{"compound": "thermal atomic layer deposition of Rh on Rh(111) from Rh(acac)(CO)₂ and O₃, with the metal precursor dosed first", "system": "doses: 10 Pa for 2 s then 100 Pa for 10 s, with 5 s purges, acac: acetylacetonate", "method": "a mean-field microkinetic model on rev-vdW-DF2 (worse than guessing on published processes)", "remark": "this model missed its lab check; the model has no sink for the precursor's carbon, so any that stays limits growth; unlimited, CVD-like growth from an endless supply of gas, with solid C favoured", "net per-cycle Rh growth at 300 °C [atoms/nm²]": 6.7, "net per-cycle Rh growth at 400 °C [atoms/nm²]": 52}